Calculated properties

Calculations on the (110) surface of MgInSnBi [P4mm] (12.2 Å film) with HSE06 yield a computed E_gap of 0.00 eV. With r²SCAN+SOC, we obtain for Hf4VN4(110) [I4/m] (t_film = 4.9 Å) a computed E_gap of 0.00 eV.